First-principles data

1. B$_6$Lu$_4$O$_{15}$ [R3, No. 146]: r2SCAN magnetization M 0.0 μ_B/atom
2. Cl$_5$CsI$_2$ (001) [P-1, No. 2]: r2SCAN+rVV10 surface energy per unit area 0.1 J m⁻²
3. Fe$_3$Ir$_3$Rh$_2$ [P4/mmm, No. 123]: r2SCAN ρ$_{calc}$ 14.70 g cm⁻³, decomposition energy (negative if stable) 66 meV atom⁻¹, cohesive energy 5.89 eV per atom, DOS at the Fermi level 0.60 per eV per atom
4. nitrosonium hexafluorophosphate [Cc, No. 9]: r2SCAN+rVV10 cell volume per atom 11 Å3/atom
5. Bi$_4$S$_2$Se [R-3m, No. 166]: r2SCAN+rVV10 magnetization M 0.0 μ_B/atom
6. defect chalcopyrite cobalt thiogallate (110): r2SCAN (remark: may be polar) surface energy per unit area 0.7 J m⁻²
7. NaNO [C2/m], gap: G0W0: G₀W₀@r2SCAN theoretical lowest direct QP bandgap (G0W0, before subtracting the exciton binding energy) 5.70 eV
8. BaOPb$_3$ [P4/nmm, No. 129]: r2SCAN G 8 GPa, E 22 GPa
9. scheelite-type strontium chromate, temperature: 300: HSE06 largest eigenvalue of the HSE06 κ$_l$ tensor at 300 K 2.37 W m-1 K-1, average isotopically pure lattice thermal conductivity at 300 K (BTE, HSE06) 2.15 W m-1 K-1, HSE06-BTE ratio of four-phonon to total scattering for heat-conducting modes at T = 300 K 16.4 %, HSE06 BTE mean free path Λ$_{50}$ at 50% thermal conductivity accumulation at 300 K 4.3 nm, lattice thermal conductivity κ$_a$ at 300 K (Boltzmann transport, HSE06 hybrid functional) 2.37 W m-1 K-1, κ$_{ph}$,b (300 K, HSE06 BTE) 2.37 W m-1 K-1
10. Au$_2$In$_2$Pd$_5$ [Cmcm, No. 63]: r2SCAN theoretical VBM–CBM gap 0.0 eV
11. AcCu2Al3 [P6/mmm]: phonons alone in r2SCAN, at 300 K r2SCAN electron mean free path at 300 K 12.1 nm
12. MoO2 [Fm-3m], temperature: 300: Boltzmann equation in the hybrid HSE06 (remark: without scattering by spins) average κ$_L$ at 300 K (HSE06, BTE) 39.88 W m-1 K-1, phonon thermal conductivity κ$_{ph}$ in the direction where it is lowest, from the Boltzmann equation with HSE06 at 300 K 39.88 W m-1 K-1, κ$_L$ anisotropy (max/min) at 300 K from the HSE06 phonon BTE 1.00
13. B$_4$CaN$_2$OSc$_4$ [P3m1, No. 156]: r2SCAN phonon contribution to the resistivity at T = 300 K along the best-conducting axis 15.92 micro-ohm cm
14. CuO$_2$Yb [R-3m, No. 166]: r2SCAN+U incompressibility 129 GPa
15. Bi$_8$Cu$_3$LiTe$_2$ [R3m, No. 160]: r2SCAN+rVV10 ρ$_{calc}$ 8.75 g cm⁻³, decomposition energy (negative if stable) 94 meV atom⁻¹, cohesive energy 2.90 eV per atom, DOS at the Fermi level 0.098 per eV per atom
16. Cd$_2$HgMgSe$_4$ [I-42m, No. 121]: phonons at Γ and the response to a field (r2SCAN+rVV10) static dielectric constant ε$_s$ (AMSET input) 11.1, effective polar-optical-phonon (POP) energy 19 meV
17. CsHg3Cd3GeAs3Se12 [R3], (21-31) surface: r2SCAN+rVV10 surface energy per unit area 0.5 J m⁻²
18. B$_2$GaO$_6$Y [R-3, No. 148]: DD-r2SCANH with spin-orbit coupling DD-r²SCANH direct–fundamental gap difference E$_g$,dir − E$_g$ 0.20 eV
19. ClS$_3$Y$_3$ [Pm-3m, No. 221]: r2SCAN ρ$_{calc}$ 4.06 g cm⁻³, decomposition energy (negative if stable) 350 meV atom⁻¹, cohesive energy 5.26 eV per atom, DOS at the Fermi level 0.25 per eV per atom
20. AlLu$_3$O$_9$SiSr [P2$_1$/c, No. 14]: r2SCAN G 72 GPa, E 184 GPa
21. Cu$_2$KTe$_2$ (001) [I4/mmm, No. 139]: r2SCAN surface energy per unit area 0.3 J m⁻²
22. AgInMg$_2$ [P4/mmm, No. 123]: r2SCAN incompressibility 55 GPa
23. CaHgO$_2$ [C2/m, No. 12]: HSE06 theoretical VBM–CBM gap 4.0 eV
24. Na4ZnP2 [R-3m]: r2SCAN magnetization M 0.0 μ_B/atom
25. HfMoTaTc [F-43m, No. 216], spin-orbit: if heavy: the Boltzmann equation for a metal (r2SCAN, scaled by Ziman's formula, with PBEsol's spin-orbit correction) phonon-limited resistivity at 77 K from the Ziman formula (r2SCAN, including any spin-orbit correction) 1.02 micro-ohm cm
26. CuPt-ordered AlInP$_2$ [R3m, No. 160]: r2SCAN ρ$_{calc}$ 3.67 g cm⁻³, decomposition energy (negative if stable) 29 meV atom⁻¹, cohesive energy 3.72 eV per atom
27. Bi$_2$O$_7$Y$_2$ [P2$_1$, No. 4]: r2SCAN static k value 23
28. GaMg$_2$N$_4$Sb [I-42m, No. 121], temperature: 300: r2SCAN lattice thermal conductivity along the c axis at 300 K (BTE, r2SCAN) 66.96 W m-1 K-1
29. LiMgSn [F-43m, No. 216]: r2SCAN+rVV10 ρ$_{calc}$ 3.37 g cm⁻³, cohesive energy 2.49 eV per atom, DOS at the Fermi level 0.531 per eV per atom
30. O$_8$Pd$_3$Sr$_2$ [R-3m, No. 166]: HSE06 cell volume per atom 14 Å3/atom
31. BFe$_6$Ga$_2$ [P-62m, No. 189]: r2SCAN largest local moment 2.70 μ_B, volume magnetization μ$_{0M}$ 1.68 T, magnitude of the spin polarisation of the Fermi-level density of states 71 %, ferromagnetic stabilization energy relative to the lowest competing magnetic order 42 meV per magnetic atom
32. cesium tantalate [R-3, No. 148]: r2SCAN Debye average elastic wave velocity (v$_m$) 2.21 km/s, maximum speed of sound in any direction 5.37 km/s, slowest speed of sound in any crystal direction 1.67 km/s, Z$_{ac}$ (polycrystalline) 25.2 MRayl, amorphous limit of the lattice thermal conductivity at 300 K from the Cahill model 0.62 W m-1 K-1